Calculated properties

Calculations on CF$_2$O* dissociation to CF$_2$* + O* at the (110) surface of tungsten with RPBE//rev-vdW-DF2 (remark: not checked against measurements) yield a ΔE$_r$ (each adsorbed species calculated separately) of -1.12 eV. Calculations on the gas-phase dissociation Ir(MeCp)(cod)⁺ → Ir(cod) + MeCp⁺ (cod: 1,5-cyclooctadiene) with ωB97M-V//ωB97X-D3(BJ) (remark: not checked against measurements; a ground state's spin is unsure) yield an energy of dissociation at 0 K of 6.48 eV.